Within SevenNet-0 (machine-learned potential), AlH2F [#123] is found to have a heat of formation of -1.0 eV per atom.
A sheet of SnCuO2 (+2.4% uniaxial strain in its plane, at right angles to a shortest lattice vector) was studied in GGA-PBE, where its 2D uniaxial stress σ (positive in tension) equals 1.213 N/m.
Within MACE-MPA-0 (machine-learned potential), MnFe5 [P-3m1] (+1.5% biaxial strain in the (0001) plane, other dimensions held) is found to have a strain energy per atom of 5.951 meV atom⁻¹ and a mean in-plane stress σ∥ (positive = tensile) of 5.444 GPa.
In4Se3S [R3m] (-0.8% biaxial strain in the (0001) plane) was studied in PBE+D3(BJ), where its calculated band gap Eg equals 0.4 eV.
Within GGA-PBEsol, sodium carbonate [#12] (+2% uniaxial strain along [001]) is found to have an average electron effective mass of 0.61 m₀.
Within LDA, Zr5Al2C3 [R-3m] (-1% biaxial strain in the (0001) plane) is found to have a density of electronic states g(E) within roughly 0.2 eV on either side of the Fermi level of 0.291 states/eV per atom.
In3GaP4 [P-4m2] (-1.6% biaxial strain in the (001) plane) was studied in GGA-PBE, where its strain energy per atom equals 3.913 meV atom⁻¹ and its mean in-plane stress σ∥ (positive = tensile) equals -1.566 GPa.
Within PBEsol+D3(BJ), CdZnS2 [R3m] is found to have a heat of formation of -0.7 eV per atom.
SnSiC2 [#156] was studied in r²SCAN, where its average electron effective mass equals 0.33 m₀.
tin [#221] was studied in PW91, where its Fermi velocity averaged over the Fermi surface equals 13.14 10⁵ m/s.
hafnium titanium carbide (Hf6TiC7) [#166] was studied in SevenNet-0 (machine-learned potential), where its bulk modulus B equals 251 GPa.
Ag2TaNbO6 [R3] (+3% biaxial strain in the (0001) plane) was studied in HSE06, where its calculated band gap Eg equals 3.5 eV.
Within GGA-PBE, L10 MgIn (+1% biaxial strain in the (110) plane) is found to have a lattice parameter along the a axis of 3.265 Å, a c lattice constant of 4.476 Å, a crystal density of 4.843 g/cm^3, a mean nearest-neighbour distance of 3.202 Å, a smallest first-neighbour distance of magnesium of 3.202 Å and a longest Mg bond length in the first coordination shell of 3.265 Å. When unstrained MgIn (β'', L10, P4/mmm) is measured, a = 3.24, c = 4.38 Å (approximate composition, stable below about 300 C).
VSn3S6Se2 [#10] (+1.6% biaxial strain in the (001) plane, other dimensions held) was studied in PBE+D3(BJ), where its density of electronic states g(E) within roughly 0.4 eV on either side of the Fermi level equals 0.376 states/eV per atom, its degree of spin polarisation around EF equals 49.36 %, its largest atomic spin magnetic moment equals 0.861 μ_B, its strain energy per atom equals 5.009 meV atom⁻¹ and its mean in-plane stress σ∥ (positive = tensile) equals 2.225 GPa.
Within GGA-PBE, GaNbCGe [#156] is found to have a density of electronic states g(E) within roughly 0.2 eV on either side of the Fermi level of 0.474 states/eV per atom.
A 2D sheet of In2SeS was studied in HSE06 (remark: doubtful), where its VBM depth below vacuum equals 6.8 eV.
Within GGA-PBEsol, magnesium zinc sulfide (MgZn4S5) [#160] (-2.4% uniaxial strain along [11-20]) is found to have a strain energy per atom of 3.282 meV atom⁻¹ and a tension-positive uniaxial stress of -2.113 GPa.
the Ta-Au-Cu compound Ta2AuCu [#47] was studied in WC, where its cell volume per atom equals 16 Å³/atom.
Zn10SSe8Te [Cm] was studied in Stillinger-Weber (force field), where its lowest Γ-point phonon frequency excluding acoustic modes (imaginary reported as negative) equals 56.16 1/cm.
Within r²SCAN+rVV10, calcium tin zinc oxide (CaSn2ZnO4) [#99] (at 2 GPa) is found to have a lattice parameter along the a axis of 3.904 Å, a c lattice constant of 7.507 Å, a crystal density of 5.905 g/cm^3, a mean nearest-neighbour distance of 2.121 Å and an average distance from the Ca site to its 4 nearest neighbors of 2.248 Å.
Within r²SCANh, 4H-silicon carbide (started as P63mc (form 1)) is found to have a calculated direct band gap of 4.423 eV. In the lab, SiC (3C, F-43m) shows a smallest direct gap of 6.0 eV (298 K).
Within rigid-ion Morse (force field), calcium zinc oxide (CaZnO2) [#115] (+0.75% biaxial strain in the (001) plane) (remark: doubtful: it relaxed to a cell whose proportions differ from the given one's by over 8%; without LO-TO splitting) is found to have an ω_max(Γ) of 583 1/cm.
Within r²SCAN, rocksalt barium selenide (at 0.5 GPa) is found to have a hole effective mass (harmonic mean over directions) of 0.502 m₀.
Within GGA-PBE, samarium copper manganese phosphide (Sm2Cu9Mn3P7) [#6] is found to have a lattice parameter along the a axis of 9.545 Å, a b-axis lattice constant of 3.816 Å, a c lattice constant of 9.556 Å and a β (conventional cell) of 119.9 deg.
the Ti-Ta-Co-Al compound TiTaCo3Al3 [#25] was studied in GGA-PBEsol, where its longest Ta bond length in the first coordination shell equals 2.785 Å.
the Al-Ag-Cu compound Al2AgCu [#187] (on the lattice of Co2AgCu) was studied in GGA-PBEsol, where its density of electronic states g(E) within roughly 0.2 eV on either side of the Fermi level equals 0.301 states/eV per atom, its Fermi velocity averaged over the Fermi surface equals 8.143 10⁵ m/s, its free-carrier plasma energy averaged over all directions equals 6.864 eV, its intraband plasma energy for polarisation parallel to the basal plane equals 6.310 eV, its Drude ħω_p (c-axis component) equals 7.857 eV and its ⟨ρλ⟩ (orientational average) equals 9.517 10⁻¹⁶ Ω m².
titanium telluride (Ti5Te4) [#87] (at 2 GPa) was studied in GGA-PBEsol, where its density of electronic states g(E) within roughly 0.2 eV on either side of the Fermi level equals 0.742 states/eV per atom.
Within LDA, the Be-Ta compound Be2Ta3 [#127] is found to have a heat of formation of -0.1 eV per atom.
Within PET-OMat-S (machine-learned potential), the Ti-Hf-Fe compound TiHfFe4 [#216] is found to have a bulk modulus B of 119 GPa.
strontium zirconium ruthenium oxide (Sr2ZrRuO6) [#87] (-2.4% biaxial strain in the (100) plane, other dimensions held) was studied in GGA-PBE, where its magnetic moment per atom equals 0.2 μ_B/atom.
A 2D sheet of tin disulfide (+1% biaxial strain in its plane) was studied in GGA-PBE, where its VBM depth below vacuum equals 6.9 eV.
Nb2Cr2CN [#99] (+1.5% uniaxial strain along [100]) was studied in GGA-PBEsol, where its density of electronic states g(E) within roughly 0.2 eV on either side of the Fermi level equals 0.427 states/eV per atom, its strain energy per atom equals 3.271 meV atom⁻¹ and its tension-positive uniaxial stress equals 6.256 GPa.